crystal; system; method; remark; nuclear quadrupole coupling constant C_Q of ⁶⁷Zn [MHz]; η (EFG)
a-InGaZnO₄ (low density, 5.53 g/cc); "Zn atom (bonded to 4 O; 3.19 Å from the defect) at an O vacancy holding one H (charge +1; as H on metal; the missing O was bonded to 1 In, 1 Ga and 1 Zn; nearest metals Zn at 1.9 Å, In at 2.1 Å, Ga at 2.7 Å, Zn at 3.4 Å and Zn at 3.4 Å)"; DFT (r2SCAN); "such values missed their lab check; a learned potential made the glass; includes a lasting rearrangement of the glass; the sign means little, as η is near 1"; -28.1; 0.95